Within r²SCAN, YAg6Ge2 (space group P4/mmm) is found to have an average Bader charge of Y of 1.73 e, an average Bader charge of Ag of -0.08 e and an average Bader charge of Ge of -0.62 e.

Within r²SCAN+rVV10, LaMgInBi3 (space group P21/m) is found to have an average Bader charge of La of 1.49 e, an average Bader charge of Mg of 1.52 e, an average Bader charge of In of 0.12 e and an average Bader charge of Bi of -1.05 e.

Within r²SCAN, YAgAu6 (space group C2/m) is found to have an average Bader charge of Y of 1.86 e, an average Bader charge of Ag of 0.28 e and an average Bader charge of Au of -0.36 e.

Within r²SCAN, Al3Au2Y (space group C2/m) is found to have an average Bader charge of Y of 1.77 e, an average Bader charge of Au of -3.09 e and an average Bader charge of Al of 1.47 e.

Within r²SCAN+rVV10, PuAgRbSe3 (space group Cmcm) is found to have an average Bader charge of Rb of 0.81 e, an average Bader charge of Ag of 0.18 e, an average Bader charge of Pu of 1.80 e and an average Bader charge of Se of -0.93 e.

Cr4SiSe8 (space group F-43m) was studied in r²SCAN, where its average Bader charge of Cr equals 1.23 e, its average Bader charge of Si equals 1.99 e and its average Bader charge of Se equals -0.86 e.

CuPt3Ca2Si4 (space group P-4m2) was studied in r²SCAN, where its average Bader charge of Ca equals 1.42 e, its average Bader charge of Pt equals -1.93 e, its average Bader charge of Cu equals -0.13 e and its average Bader charge of Si equals 0.77 e.

Within r²SCAN, ZnAgSb (space group C2/m) is found to have an average Bader charge of Ag of -0.01 e, an average Bader charge of Zn of 0.34 e and an average Bader charge of Sb of -0.33 e.